DFT results

zirconium vanadium silicide ZrVSi (P4/nmm, No. 129), (100) surface, 3.7 Å thick | DFT-PBE | density of electronic states g(E) within roughly 0.2 eV on either side of the Fermi level 1.337 states/eV per atom
dhcp Al(10-10) slab, 9.9 Å thick | PBE+D3(BJ) (remark: doubtful) | density of electronic states g(E) within roughly 0.2 eV on either side of the Fermi level 0.499 states/eV per atom
tantalum telluride TaTe2 (R-3m, No. 166), 2D slab, 2L | DFT-PBE | density of electronic states g(E) within roughly 0.2 eV on either side of the Fermi level 0.609 states/eV per atom
intermetallic PtNi2, (110) surface slab, approximately 8 Å thick, {100} in cubic notation, with palladium replacing the outermost platinum | DFT (LDA) | density of electronic states g(E) within roughly 0.2 eV on either side of the Fermi level 1.783 states/eV per atom | spin polarization near E_F -60.32 % | maximum site-projected spin moment 0.718 Bohr magnetons
ordered W0.5Mo0.5, (010) surface slab, approximately 9 Å thick, {110} in cubic notation, with tantalum replacing the outermost molybdenum | DFT (LDA) | density of electronic states g(E) within roughly 0.2 eV on either side of the Fermi level 0.697 states/eV per atom
ordered Zr0.2Ti0.8N (I4/m, No. 87) | DFT-PBEsol | density of electronic states g(E) within roughly 0.2 eV on either side of the Fermi level 0.427 states/eV per atom
scandium titanium nitride ScTiN2 (Pmmn, No. 59), (010) surface, 8.8 Å thick | DFT-PBE | density of electronic states g(E) within roughly 0.2 eV on either side of the Fermi level 0.215 states/eV per atom
manganese aluminum germanide MnAlGe, (001) surface slab, about 12 Å thick, with indium in place of the outermost aluminum | DFT-PBEsol | density of electronic states g(E) within roughly 0.2 eV on either side of the Fermi level 0.466 states/eV per atom | spin polarization near E_F -18.10 % | maximum site-projected spin moment 1.780 Bohr magnetons
strontium palladium germanide SrPd2Ge2 (I4/mmm, No. 139) | optB88-vdW | density of electronic states g(E) within roughly 0.2 eV on either side of the Fermi level 0.552 states/eV per atom
intermetallic K2Au3 (Immm, No. 71) | optB86b-vdW | density of electronic states g(E) within roughly 0.2 eV on either side of the Fermi level 0.209 states/eV per atom
CsCl-type ScRu(110) slab, 13.6 Å thick | DFT-PBE | density of electronic states g(E) within roughly 0.2 eV on either side of the Fermi level 0.892 states/eV per atom
Nb2CN (P3m1), (11-20) surface, 8.1 Å film | DFT-PBEsol | density of electronic states g(E) within roughly 0.2 eV on either side of the Fermi level 0.514 states/eV per atom